crystal	symmetry	system	method	remark	result
Zr4Ag(101)	No. 87	3.6 Å film	r2SCAN	-	DOS near EF (about ±0.2 eV) 1.691 states/eV per atom
CaGa4	I4/mmm	(100) surface, 6.5 Å film	BEEF-vdW	-	DOS near EF (about ±0.2 eV) 0.579 states/eV per atom
IrCoGe4	P4/mmm	(101) surface, 10.0 Å film	BLYP	-	DOS near EF (about ±0.2 eV) 0.652 states/eV per atom
Pt2AgB(110)	No. 11	12.5 Å film	HSEsol	-	DOS near EF (about ±0.2 eV) 0.230 states/eV per atom
ScPtSn	-	(10-10) thin film, about 8 Å thick	TM	-	DOS near EF (about ±0.2 eV) 0.822 states/eV per atom
C40 tantalum digermanide	-	-	TM	-	DOS near EF (about ±0.2 eV) 0.362 states/eV per atom
TiSTe	No. 10	-	HSE06+D3(BJ)	-	DOS near EF (about ±0.2 eV) 0.144 states/eV per atom
YNi2Ga	P63/mmc	-	GAM	-	DOS near EF (about ±0.2 eV) 0.620 states/eV per atom
LaRhPdSbAs(100)	No. 129	4.5 Å film	HSE06	-	DOS near EF (about ±0.2 eV) 0.392 states/eV per atom
Ca6AuSb2(10-10)	No. 189	7.1 Å film	PBEsol	-	DOS near EF (about ±0.2 eV) 0.571 states/eV per atom
LaIrZn(11-20)	No. 187	4.3 Å film	r2SCAN+D3(BJ)-ATM+SOC	doubtful	DOS near EF (about ±0.2 eV) 0.367 states/eV per atom
LaAuZn2Ge(100)	No. 107	8.5 Å film	PBEsol	-	DOS near EF (about ±0.2 eV) 0.524 states/eV per atom
CeNi2P2(100)	No. 139	3.9 Å film	PBEsol	-	DOS near EF (about ±0.2 eV) 1.983 states/eV per atom; spin polarization near the Fermi level 74.40 %; highest spin moment of any atom 0.843 μB
Y2ScGe2	P4/mbm	(101) surface, 9.1 Å film	PBEsol	-	DOS near EF (about ±0.2 eV) 0.910 states/eV per atom
BaAuIn2Ge	I4mm	-	HSEsol	-	DOS near EF (about ±0.2 eV) 0.257 states/eV per atom
Nb2CuC	P63/mmc	(11-20) surface, 4.7 Å film	N12	-	DOS near EF (about ±0.2 eV) 0.832 states/eV per atom
TaCu5(101)	No. 123	5.2 Å film	PBEsol	-	DOS near EF (about ±0.2 eV) 0.740 states/eV per atom
La5AgIn4	P4/mmm	(110) surface, 7.8 Å film	r2SCAN+SOC	-	DOS near EF (about ±0.2 eV) 1.178 states/eV per atom
Pd3AuSb8	R-3	(0001) surface, 11.3 Å film	r2SCAN	-	DOS near EF (about ±0.2 eV) 0.436 states/eV per atom
HfZr2MoC4	No. 160	-	PBEsol	-	DOS near EF (about ±0.2 eV) 0.249 states/eV per atom; Voigt–Reuss–Hill shear modulus 188.1 GPa; Young's modulus (Voigt–Reuss–Hill average) 457.5 GPa; elastic stiffness constant C11 506.9 GPa; elastic stiffness constant C12 132.0 GPa; elastic stiffness constant C13 162.6 GPa
FeAl5(001)	No. 51	6.9 Å film	r2SCAN+rVV10	-	DOS near EF (about ±0.2 eV) 0.490 states/eV per atom
MnFe3Co	-	(010) thin film, about 8 Å thick (on the ordered crystal's own axes), with Pt for the outermost Mn	HSE06	-	DOS near EF (about ±0.2 eV) 0.359 states/eV per atom; spin polarization near the Fermi level -40.91 %; highest spin moment of any atom 3.596 μB
CaNbB4	-	(11-20) thin film, about 8 Å thick	HISS	-	DOS near EF (about ±0.2 eV) 0.294 states/eV per atom
MgAu2ZnAl	P3m1	(11-20) surface, 8.9 Å film	MVS	doubtful	DOS near EF (about ±0.2 eV) 0.295 states/eV per atom